r2SCAN gives BiGaZr$_5$ (I4/mmm, tetragonal) a density of 7.93 g/cm³, an energy above competing phases of 81 meV/atom, a cohesive energy of 5.17 eV/atom and a states at Fermi level of 0.75 per eV per atom. r2SCAN+rVV10 predicts that AgAu$_5$Se$_3$ (C2/m, monoclinic) has a density of 11.14 g/cm³, an energy above competing phases of 32 meV/atom, a cohesive energy of 3.42 eV/atom and a states at Fermi level of 0.12 per eV per atom. r2SCAN gives CuFeMnRuTi$_2$ (P4mm, tetragonal) a density of 7.58 g/cm³, a cohesive energy of 4.92 eV/atom and a states at Fermi level of 0.488 per eV per atom. r2SCAN predicts that Si$_3$V$_2$Zn (P4/mmm, tetragonal) has a density of 5.39 g/cm³, an energy above competing phases of 102 meV/atom, a cohesive energy of 4.45 eV/atom and a states at Fermi level of 0.36 per eV per atom. r2SCAN predicts that MnN$_4$NiTi$_2$ (P2/c, monoclinic) has a density of 5.29 g/cm³, an energy above competing phases of 129 meV/atom and a cohesive energy of 5.57 eV/atom. rev-vdW-DF2 gives (CH$_3$Cl)$_2$(Cl$_2$) (P2$_1$/c, monoclinic) a density of 1.58 g/cm³ and an energy above competing phases of 172 meV/atom. r2SCAN+rVV10 predicts that IrSe$_5$W (P2$_1$, monoclinic) has a density of 8.13 g/cm³, an energy above competing phases of 94 meV/atom and a cohesive energy of 4.58 eV/atom. r2SCAN gives Ni$_2$Te$_2$Tl (I4/mmm, tetragonal) a density of 8.22 g/cm³, an energy above competing phases of 47 meV/atom, a cohesive energy of 3.37 eV/atom and a states at Fermi level of 0.53 per eV per atom. r2SCAN gives Mn$_{16}$Ta$_{17}$Zr$_4$ (I4/mmm, tetragonal) a density of 12.69 g/cm³, an energy above competing phases of 19 meV/atom, a cohesive energy of 5.76 eV/atom and a states at Fermi level of 0.33 per eV per atom. r2SCAN+rVV10 gives PNO5 (P21) a density of 2.39 g/cm³, an energy above competing phases of 14 meV/atom and a cohesive energy of 4.40 eV/atom. r2SCAN gives GaMoN$_4$Zn$_2$ (Pmn2$_1$, orthorhombic) a density of 6.06 g/cm³, an energy above competing phases of 124 meV/atom and a cohesive energy of 4.15 eV/atom. r2SCAN+rVV10 predicts that hexagonal NiSe (P6$_3$/mmc, hexagonal) has a density of 7.19 g/cm³ and a cohesive energy of 4.17 eV/atom. As measured, it has a density of 7.2 g/cm³ (hexagonal, 298 K). As measured, NiSe (phase not stated) has a cohesive energy of 728 kJ/mol (heats of formation).